Formula & Symmetry & Case & observed & Functional & Remark & Result \\
\hline
Ti$_4$PdPt$_3$Ge$_4$ & P$\bar{4}$3m, No. 215 & - & - & LDA & - & hole conductivity effective mass (directional harmonic mean) 0.704 mₑ \\
Li$_4$TeO$_5$ & P$\bar{1}$, No. 2 & - & - & PW91 & - & hole conductivity effective mass (directional harmonic mean) 2.357 mₑ \\
Li$_2$CdSiSe$_4$ & I$\bar{4}$, No. 82 & (001) biaxial strain, ε = -1.2% & - & PBEsol & doubtful & hole conductivity effective mass (directional harmonic mean) 1.115 mₑ \\
BaSnCl$_4$ & R$\bar{3}$m, No. 166 & - & - & LDA & - & hole conductivity effective mass (directional harmonic mean) 2.062 mₑ \\
Li$_4$AgBr$_5$ & R$\bar{3}$m, No. 166 & with the lattice vectors of Li$_4$AgCl$_5$ & - & PBE & doubtful & hole conductivity effective mass (directional harmonic mean) 1.296 mₑ \\
K2PtC2 & P-3m1 & +3% uniaxial strain along [11-20] & - & r²SCAN & doubtful & hole conductivity effective mass (directional harmonic mean) 0.472 mₑ \\
YTaO4 & P-4m2 & - & - & PBEsol & - & hole conductivity effective mass (directional harmonic mean) 1.310 mₑ \\
Pb$_2$ZrTiO$_6$ & Amm2, No. 38 & (001) biaxial strain, ε$_∥$ = +2.25%, ε$_⊥$ = 0 & - & PBEsol & - & hole conductivity effective mass (directional harmonic mean) 0.607 mₑ; E$_{strain}$ 12.37 meV/atom; average of the two in-plane principal stresses (tension taken as positive) 6.612 GPa \\
Al$_4$As$_3$Sb & Cm, No. 8 & (010) biaxial strain, ε = +1.5% & - & PBEsol & - & hole conductivity effective mass (directional harmonic mean) 0.209 mₑ; E$_{strain}$ 4.516 meV/atom; average of the two in-plane principal stresses (tension taken as positive) 1.990 GPa \\
ferroelectric LiNbO$_3$ & - & (11$\bar{2}$0) biaxial strain, ε = +1.5% & - & GLLB-SC & doubtful & hole conductivity effective mass (directional harmonic mean) 2.477 mₑ \\
MoW$_3$S$_8$ & Imm2, No. 44 & (010) biaxial strain, ε = -1% & - & PBE+D3(BJ) & - & hole conductivity effective mass (directional harmonic mean) 0.703 mₑ; E$_{strain}$ 3.485 meV/atom; average of the two in-plane principal stresses (tension taken as positive) -3.094 GPa \\
Rb$_2$PbSnBr$_6$ & P4/mmm, No. 123 & - & - & PBE & - & hole conductivity effective mass (directional harmonic mean) 0.114 mₑ \\
InGa$_3$Al$_2$N$_6$ & Cm, No. 8 & - & - & LDA & - & hole conductivity effective mass (directional harmonic mean) 0.596 mₑ \\
ZrO$_2$ & P4$_2$/nmc, No. 137 & under +3% shear between [001] and [100] & - & r²SCAN & doubtful & hole conductivity effective mass (directional harmonic mean) 1.540 mₑ \\
Y$_4$HfZrO$_{10}$ & Amm2, No. 38 & (100) biaxial strain, ε$_∥$ = +2.25%, ε$_⊥$ = 0 & - & PBE & - & hole conductivity effective mass (directional harmonic mean) 1.729 mₑ; E$_{strain}$ 15.46 meV/atom; average of the two in-plane principal stresses (tension taken as positive) 6.879 GPa \\
NiO & R-3m & -2% uniaxial strain along [11-20] & unstrained NiO (rocksalt, Fm-3m): hole mass 6 m_e & PBEsol & doubtful & hole conductivity effective mass (directional harmonic mean) 0.806 mₑ \\